{"compound": "rutile SnO2", "space_group": "P42/mnm", "system": "N on O's site, charge +1, spin 1, about Cs symmetry, nucleus: Sn with 5 O at 1.97 to 2.07 Å and 1 N at 2.14 Å, 2.14 Å from the atom with the most spin", "method": "r2SCAN on HSE06 geometries", "remark": "this charge is never the stable one; the isotropic part lacks core polarization", "¹¹⁹Sn isotropic hyperfine parameter [MHz]": 232, "anisotropic ¹¹⁹Sn hyperfine coupling constant b (A∥ = a + 2b) [MHz]": 4.70}